With r²SCAN, we obtain for tetragonal MnNi14Sb [P4/mmm] a magnetization of 0.79 T and an electron spin polarisation at εF of -72 %.

With r²SCAN, we obtain for orthorhombic Mo5Cr [Cmmm] a formation energy from the elements of 0.1 eV/atom.